Computed values

rev-vdW-DF2 predicts that an ordered monolayer of the phosphonic acid C11H26NO3P (R-PO(OH)2 → RPO3H* + H*, R = 11-aminoundecyl, H* on a surface anion) on bare m-ZrO2(-111) surface (remark: not checked against measurements; a small difference, which magnifies errors; at one density or more, a proton has passed between the heads, so the equation gives their average form; at one density or more, protons moved, so the layer isn't quite the equation's product) has a reaction energy ΔE_r per molecule inserted into the monolayer (from 2.25 to 4.51 molecules/nm², negative if downhill) of -2.7 eV. optB88-vdW on rev-vdW-DF2 geometries gives an ordered monolayer of the phosphonic acid C11H23O3P (R-PO(OH)2 → RPO3H* + ½ H2, R = undec-10-enyl) on pristine Pt(111) (remark: not checked against measurements; a small difference, which magnifies errors; at one density or more, includes a rearrangement of the surface) a reaction energy ΔE_r per molecule inserted into the monolayer (from 4.28 to 5.00 molecules/nm², negative if downhill) of -2.4 eV. optB88-vdW on rev-vdW-DF2 geometries predicts that an ordered monolayer of the silanetriol C10H7F17O3Si (O-H* + R-Si(OH)3 → O-Si(OH)2R* + H2O, R = 1H,1H,2H,2H-perfluorodecyl) on hydroxylated monoclinic HfO2(001) with 7.6 bridging OH per nm² (remark: not checked against measurements; the silanes aren't cross-linked; a small difference, which magnifies errors) has a reaction energy ΔE_r per molecule inserted into the monolayer (from 2.53 to 3.79 molecules/nm², negative if downhill) of -2.9 eV. rev-vdW-DF2 predicts that an ordered monolayer of the amine C12H27N (R-NH2 → RNH2*, R = dodecyl) on bare Ru(10-10) (remark: not checked against measurements; a small difference, which magnifies errors) has a reaction energy ΔE_r per molecule inserted into the monolayer (from 3.49 to 4.36 molecules/nm², negative if downhill) of -1.9 eV. rev-vdW-DF2 predicts that an ordered monolayer of the carboxylic acid C13H26O2 (R-COOH → RCOO* + H*, R = dodecyl, H* on a surface anion) on pristine (0001) surface of hexagonal La2O3 (remark: not checked against measurements; a small difference, which magnifies errors; at one density or more, includes a rearrangement of the surface) has a reaction energy ΔE_r per molecule inserted into the monolayer (from 2.99 to 3.74 molecules/nm², negative if downhill) of -3.3 eV and a reaction energy ΔE_r per molecule inserted into the monolayer (from 3.74 to 4.99 molecules/nm², negative if downhill) of -1.3 eV. optB88-vdW on rev-vdW-DF2 geometries predicts that an ordered monolayer of the phosphonic acid C11H23O3P (R-PO(OH)2 → RPO3H* + H*, R = undec-10-enyl, H* on a surface anion) on clean rutile TiO2(110) slab (remark: not checked against measurements; sensitive to the slab's thickness; a small difference, which magnifies errors; at one density or more, not every molecule is bonded to the surface; at one density or more, protons moved, so the layer isn't quite the equation's product) has a reaction energy ΔE_r per molecule inserted into the monolayer (from 3.49 to 5.23 molecules/nm², negative if downhill) of -2.2 eV. r2SCAN+rVV10 on rev-vdW-DF2 geometries predicts that an ordered monolayer of the carboxylic acid C3H6O2 (R-COOH → RCOO* + ½ H2, R = ethyl) on bare Ta(110) (remark: not checked against measurements; a small difference, which magnifies errors; at one density or more, a carboxylate has bent over, and binds through its carbon too) has a reaction energy ΔE_r per molecule inserted into the monolayer (from 3.72 to 4.35 molecules/nm², negative if downhill) of -2.9 eV and a reaction energy ΔE_r per molecule inserted into the monolayer (from 4.35 to 5.21 molecules/nm², negative if downhill) of -2.8 eV.